Li2GeF6 (P42/mnm), (100) surface, 9.2 Å film | DFT-PBEsol | calculated bandgap 3.18 eV
Nb4W2Mo3 (No. 164) | DFT-PBEsol | calculated bandgap 0.00 eV
CuNbO3 (R-3) | DD-RSH-CAM | calculated bandgap 2.97 eV; vs experimental value: CuNbO3 (monoclinic, C2/m): band gap 2.0 eV
Zr3Ta3Si2Ge (No. 189) | HISS | calculated bandgap 0.00 eV
Ni9Ga3B2C (No. 164) | EV93 | calculated bandgap 0.00 eV
KMnCl3(100) slab (No. 127), t_film = 3.4 Å | HSE06+SOC (remark: not the ground state) | calculated bandgap 3.72 eV
FePd2Cu, (100) film, about 8 Å thick ({110} on the underlying tetragonal axes), with Ni for the outermost Cu | HISS | calculated bandgap 0.00 eV
Cd4SSe3(010) slab (No. 12), t_film = 7.9 Å | DFT-HSE06 | calculated bandgap 0.90 eV